When NaV2Br6 (Fdd2, no. 43) (transition: Curie) is calculated with r2SCAN+U fit to orders, Monte Carlo, the Curie temperature by the fit to orders is 63 K.
When (AsH2Cl)(PH2Cl) (P1, no. 1) is calculated with r2SCAN+D4, the calculated least direct gap is 3.83 eV.
When TcO(SO4)·H2O (P-1, no. 2) is calculated with r2SCAN, the calculated band gap is 1.17 eV.
We ran r2SCAN+U on ordered Li2Ge0.5Si0.5VO5 (P-4m2, no. 115) and found that its density is 3.50 g/cm³ and its energy above competing phases is 2 meV/atom.
When CsBHBr3 (P21/c) is calculated with HSE06+D3, the calculated band gap is 6.02 eV.
We ran r2SCAN+rVV10 on Ba2AsF (P4/nmm, no. 129) and found that its density is 5.22 g/cm³ and its cohesive energy is 4.48 eV/atom.
We ran r2SCAN on Sc2Hf3Pt3C (P63/mcm, no. 193) and found that its formation energy is -1.06 eV/atom.
When K2Sr(O2)2 (P-6m2) is calculated with r2SCAN, the density is 2.93 g/cm³ and the cohesive energy is 3.42 eV/atom.
We ran PBE on UCu5 (F-43m) and found that its volume is 14.6 Å³/atom.
When Pb2CdBr6 (P-3, no. 147) is calculated with optB86b-vdW, the formation energy is -0.88 eV/atom.
We ran r2SCAN+U on FeMoO5 (P-1) and found that its largest atomic moment is 3.80 μB and its magnetisation is 0.13 T.
When KLaTi2O6 (P4/mmm, no. 123) is calculated with r2SCAN, the magnetic moment is 0.00 μB/atom.
When chalcopyrite BeSiAs2 (gap: HSE06, wavelength: 589, thickness: 500) is calculated with r2SCAN+rVV10, the calculated Kane energy of the transition across the least direct gap is 0.00 eV.
When K2Fe4UO10 (R3, no. 146) is calculated with r2SCAN+U, the volume is 12.9 Å³/atom.
When K2LiCoCl6 (C2/m, no. 12) is calculated with HSE06, the calculated least direct gap is 3.55 eV.
When CsSrCuC4 (Cm, no. 8) is calculated with HSE06, the calculated least direct gap is 3.80 eV.